Co₃Ti₄ (P6₃/m) by MEAM (force field) => bulk modulus 153 GPa
Ni₂Pd₈Fe (C2/m) by EAM (force field) => bulk modulus 187 GPa
Cr₄Mo₂V₃ (P3̄m1) by DFT (PBEsol) => bulk modulus 253 GPa
PtSbSe (Pmn2₁) by DFT (PBEsol) => bulk modulus 113 GPa
Al₃GaLa (I4mm) by DFT (PBEsol) => bulk modulus 77 GPa
MgZn3O4 (Pmmm) by DFT (PBEsol) => bulk modulus 181 GPa
NiFeZrSi₂ (I4̄m2) by r2SCAN meta-GGA => bulk modulus 193 GPa
MnCr₂V (F4̄3m) by SevenNet-l3i5 (machine-learned potential) => bulk modulus 263 GPa
AgPdSrBa (C2) by PET-OMat-S (machine-learned potential) => bulk modulus 27 GPa
BiInCuCo (Pmc2₁) by DFT (PBEsol) => bulk modulus 91 GPa
BeCs₄AsP (R3m) by HSE06 hybrid DFT => bulk modulus 14 GPa
Y2Fe3RuAs2P2 (C2) by MACE-MPA-0 (machine-learned potential) => bulk modulus 142 GPa
ordered Al₀.₅In₀.₅O (I4mm) by MACE-MPA-0+D3(BJ) (machine-learned potential) => bulk modulus 104 GPa
SnNiMn (P6₃/mmc) by DFT (PBEsol) => bulk modulus 131 GPa
Al₃PtCa₂ (R3̄m) by HSE06 hybrid DFT => bulk modulus 79 GPa
PbCoO₆At (P312) by DFT (PBEsol) => bulk modulus 88 GPa
MnCoFe3Ni3 (I4mm) by MEAM (force field) => bulk modulus 181 GPa
RhAu3Cu4 (C2/m) by DFT (PBEsol) (remark: doubtful: it relaxed to a cell whose proportions differ from the given one's by over 8%) => bulk modulus 184 GPa
Ir₃Ti₄ (P6₃/m) by DFT (PBEsol) => bulk modulus 198 GPa
PbHgMg₄Se₄Te₂ (Cm) by DFT (PBEsol) => bulk modulus 40 GPa
Zn₄Cd₂S₂Te₃Se (Cm) by Stillinger-Weber (force field) => bulk modulus 66 GPa
Ta2Nb2CrN5 (I4mm) by DFT (PBEsol) (remark: not the ground state) => bulk modulus 327 GPa
NbW3Pt2Al6 (R3m) by DFT (PBEsol) => bulk modulus 202 GPa
Co2Pt2Ni3 (C2/m) by EAM (force field) => bulk modulus 203 GPa
GaIn₄Mg₆Ba₆Ge (P6̄2m) by PET-MAD-S 1.6 (machine-learned potential) => bulk modulus 28 GPa
Al₄Co₅Cr (P4/mmm) by DFT (PBEsol) => bulk modulus 201 GPa
ordered In₀.₂₅Ga₀.₇₅P₀.₂₅Sb₀.₇₅ (P1) by DFT (PBEsol) (remark: doubtful: it relaxed to a cell whose proportions differ from the given one's by over 8%) => bulk modulus 53 GPa
ordered Zn₀.₂₅Cd₀.₅Hg₀.₂₅Te (P4̄2m) by Stillinger-Weber (force field) => bulk modulus 45 GPa
Co4Pd3Pt (Cm) by EAM (force field) => bulk modulus 200 GPa
TlBO₃ (R3̄c) by MACE-MPA-0 (machine-learned potential) => bulk modulus 106 GPa
ordered BeGe₀.₅Si₀.₅As₂ (I4̄) by DFT (PBEsol) => bulk modulus 79 GPa
Co₃FeTi₁₂ (C2/m) by EAM (force field) => bulk modulus 121 GPa